PbAl₂HfO₆ in P4/mmm, tetragonal | rev-vdW-DF2 | conduction-band effective mass 0.52 m_0
MgInAlO₄ in R3m, rhombohedral, +2.4% axial strain along [0001] at fixed cross-section | DFT (PBEsol) | conduction-band effective mass 0.29 m_0
CsAsF6 in R-3, on the lattice of CsSbF6 | r2SCAN meta-GGA | conduction-band effective mass 0.90 m_0
Pb2TiSnO6 in P4/mmm | SCAN | conduction-band effective mass 0.80 m_0
SbFeO₃ in R3m, rhombohedral | DFT (PBE) | conduction-band effective mass 3.16 m_0
Cs₂Ba₂Cl₅Br in Cmmm, orthorhombic | DFT-LDA | conduction-band effective mass 0.40 m_0
InPO₄ (indium phosphate) in P3₁21, trigonal | vdW-DF-cx | conduction-band effective mass 0.50 m_0
ZrSSe, two-dimensional (2D) nanosheet, strained -1.5% along both in-plane axes | GFN1-xTB (tight binding) (remark: doubtful) | conduction-band effective mass 0.99 m_0
AgTlTeO₃ in Iba2, orthorhombic, [100]–[010] shear strain: +3.38% | DFT (PBE) | conduction-band effective mass 0.57 m_0
PbSc2ZrO6 in P21/c | DFT (PBE) | conduction-band effective mass 0.58 m_0
NaAsNBr in R3m, on the lattice of NaAsNCl | r2SCAN meta-GGA | conduction-band effective mass 0.50 m_0
BiInGa₂O₆ in P3̄m1, trigonal | DFT (PBEsol) | conduction-band effective mass 0.24 m_0
Ga₄PAsSb₂ in I4̄, tetragonal | DFT-LDA | conduction-band effective mass 0.04 m_0
Cu2ScGaO4 in P-3m1 | DFT (PBE) | conduction-band effective mass 0.46 m_0
t-zirconia, [110]–[001] shear strain: +1.12% | DFT (PBEsol) | conduction-band effective mass 0.77 m_0
CsAu3O2 in P-3m1, -1.5% biaxial strain in the (10-10) plane | DFT (PBE) (remark: doubtful) | conduction-band effective mass 1.78 m_0
In₃Ga₂AlAs₆ in Cm, monoclinic | r2SCAN meta-GGA (remark: doubtful: the gap is so narrow that the bands may be inverted) | conduction-band effective mass 0.03 m_0
Mg₈SnSiGe₂ in I4/mmm, tetragonal | r2SCAN meta-GGA | conduction-band effective mass 0.19 m_0
Hf₂GeSiO₈ in I4̄, tetragonal, -2.4% (110) biaxial strain | DFT (PBEsol) (remark: doubtful) | conduction-band effective mass 1.44 m_0
ordered Sn₀.₇₅Si₀.₂₅O₂ in Cmmm, orthorhombic, under 20 GPa | AM05 | conduction-band effective mass 0.26 m_0
Ga₂AlAs₂Sb in Cm, monoclinic | DFT-LDA (remark: doubtful: the gap is so narrow that the bands may be inverted) | conduction-band effective mass 0.04 m_0
GeSiN2O in Cc, -1.5% biaxial strain in the (001) plane | DFT-LDA | conduction-band effective mass 0.48 m_0
Pb₂BiTaS₆ in C2/m, monoclinic | DFT (PBE) | conduction-band effective mass 0.29 m_0
HfGeSi2O8 in Imm2, +2% biaxial strain in the (001) plane, other dimensions held | DFT (PBEsol) | conduction-band effective mass 0.34 m_0